Computed values

Sr$_5$Au$_2$O$_8$ (I4/mmm); DFT (r2SCAN); static k value: 13.2